| Compound | Functional | Hf-H bond length within the adsorbate [Å] |
|---|---|---|
| HfHCp adsorbed on Hf/N-terminated HfN(100) | rev-vdW-DF2 | 1.99 |